{"compound": "LiC5", "space_group": "C2/m", "system": "spin-orbit: if heavy", "method": "isotropic Eliashberg theory in r2SCAN", "isotropic Eliashberg Tc (r2SCAN, SOC-corrected where applicable) [K]": 1.2}
{"compound": "tetragonal NbZrC", "space_group": "P4/nmm", "system": "spin-orbit: if heavy", "method": "isotropic Eliashberg theory in r2SCAN", "isotropic Eliashberg Tc (r2SCAN, SOC-corrected where applicable) [K]": 9.5}
{"compound": "rhombohedral Re4WVTa2", "space_group": "R-3m", "system": "spin-orbit: if heavy", "method": "Eliashberg theory (on r2SCAN's linear response, with PBEsol's spin-orbit correction)", "isotropic Eliashberg Tc (r2SCAN, SOC-corrected where applicable) [K]": 0.6, "anisotropic Eliashberg Tc (r2SCAN, with any spin-orbit correction) [K]": 0.9, "EPC constant λ (r2SCAN, SOC-corrected where applicable)": 0.42, "r2SCAN logarithmically averaged phonon energy ħω_log, with the spin-orbit coupling correction if any [meV]": 21.4, "electronic heat capacity coefficient calculated with r2SCAN, after any correction for spin-orbit interaction [mJ/(mol K²)]": 13.59, "defect-free London length λL calculated with r2SCAN, including the spin-orbit correction if any [nm]": 57}
{"compound": "orthorhombic PaTh3C4", "space_group": "Fmm2", "system": "spin-orbit: if heavy", "method": "Eliashberg theory (on r2SCAN's linear response, with PBEsol's spin-orbit correction)", "isotropic Eliashberg Tc (r2SCAN, SOC-corrected where applicable) [K]": 3.5, "anisotropic Eliashberg Tc (r2SCAN, with any spin-orbit correction) [K]": 3.4, "λep": 0.56, "ωln [meV]": 29.6, "electronic heat capacity coefficient calculated with r2SCAN, after any correction for spin-orbit interaction [mJ/(mol K²)]": 13.11, "defect-free London length λL calculated with r2SCAN, including the spin-orbit correction if any [nm]": 90}